DFT results

- alpha-BaAlF₅: DFT (r2SCAN) κ_lat along the a axis at 300 K from the phonon Boltzmann equation in r2SCAN 1.90 W m⁻¹ K⁻¹, lattice contribution to the thermal conductivity along b at 300 K (Boltzmann transport, r2SCAN meta-GGA) 1.54 W m⁻¹ K⁻¹, κph ∥ c (300 K, BTE, r2SCAN) 1.42 W m⁻¹ K⁻¹, mean free path above which phonons carry half of the heat at 300 K (Boltzmann transport, r²SCAN) 12.3 nm, direction-averaged phonon thermal conductivity of the isotopically pure crystal at 300 K from the Boltzmann transport equation with r2SCAN 1.62 W m⁻¹ K⁻¹, Γ_4ph/Γ_total of heat-carrying phonons at 300 K (r2SCAN, BTE) 8.6 %
- orthorhombic LaOsO₃ (space group Pnma): DFT (r2SCAN) crystal density 9.91 g cm⁻³, energy above the lowest-energy combination of other phases 270 meV/atom, cohesive energy (E_coh) 6.30 eV per atom, density of states at the Fermi level 0.33 per eV per atom
- Li2Dy3Ga9 (space group Immm): r2SCAN, with independent particles film k at 193 nm 2.28, film refractive index at 193 nm 0.87
- chalcopyrite AgAlTe₂, temperature: 300: DFT-PBEsol lattice thermal conductivity along the most conductive direction at 300 K from the Boltzmann transport equation with PBEsol 2.19 W m⁻¹ K⁻¹, average lattice thermal conductivity of the isotopically pure crystal at 300 K (BTE, PBEsol) 2.15 W m⁻¹ K⁻¹, four-phonon scattering fraction for heat-carrying phonons at 300 K (BTE, PBEsol) 26.0 %, phonon mean free path at 50% cumulative lattice thermal conductivity at 300 K (BTE, PBEsol) 85.9 nm, a-axis lattice thermal conductivity at 300 K (BTE, PBEsol) 2.19 W m⁻¹ K⁻¹, κph,b (300 K, PBEsol BTE) 2.19 W m⁻¹ K⁻¹